Simulation summary

monoclinic HfO2 (P21/c), interstitial Ag, charge +2, spin 1/2, about Ci symmetry, nucleus: Hf with 7 O at 2.02 to 2.31 Å, 3.31 Å from the atom with the most spin, mean of 2 alike / DFT-HSE06 / net spin on the atom (in its Voronoi cell) -0.001 electrons / net d spin on the atom (in its PAW sphere) -0.001 electrons